First-principles data

hexagonal Dy$_2$InTe [P6$_3$/mmc, No. 194] | r2SCAN (remark: 4f moments left out) | net magnetic moment μ 0.00 μB/atom
rhombohedral Ba$_{16}$Zr$_3$Ti$_{12}$WO$_{48}$ [R3m, No. 160] | r2SCANh | formation energy per atom -3.41 eV atom⁻¹
hexagonal FeTa$_3$S$_6$ [P6$_3$22, No. 182] | r2SCAN+U | density ρ 7.23 g cm⁻³ | D(E$_F$) 0.27 per eV per atom
Ni5Al3 [Cmmm], (010) surface, no spin | r2SCAN | surface energy 2.25 J m-2